Computed values

| compound | space group | theory | density of states within about 0.4 eV of the Fermi level [states/eV per atom] |
|---|---|---|---|
| ScMn4P2 | No. 136 | DFT (PBEsol) | 0.872 |